DFT results

Task: estimate the PET-OMAD-S (machine-learned potential) result for RuRh₂Al₃ (P3̄m1).
Answer: E_f -0.98 eV atom⁻¹